Simulation summary

Neutral antisite silicon on the tin sublattice (site 4 of 4) in trigonal Si<sub>3</sub>GeSn<sub>2</sub> (space group P3m1) (36-atom cell, chemical potentials of the pure elements) was studied in r2SCAN+SOC (remark: doubtful: it includes the strain energy of another functional's geometry), where its defect formation enthalpy ΔH<sub>f</sub> equals -0.20 eV.

Neutral antisite molybdenum on the niobium sublattice (next to 6 Mo, 6 Nb and 2 Pt) in monoclinic Nb<sub>6</sub>Mo<sub>5</sub>Pt (space group C2/m) (24-atom cell, chemical potentials of the pure elements) was studied in r2SCAN+SOC (remark: doubtful: it includes the strain energy of another functional's geometry), where its defect formation enthalpy ΔH<sub>f</sub> equals 0.56 eV.

Within GGA-PBEsol, neutral antisite hafnium on the scandium sublattice in monoclinic ScHf<sub>2</sub>ZrN<sub>4</sub> (space group P2/m) (32-atom cell, chemical potentials of the pure elements) is found to have a defect formation enthalpy ΔH<sub>f</sub> of 0.68 eV.

A neutral Pd vacancy (site 3 of 5) in WPd12In3 (space group P4/mmm) (32-atom cell, from the pure elements) was studied in GGA-PBEsol, where its defect formation enthalpy ΔH<sub>f</sub> equals 1.43 eV.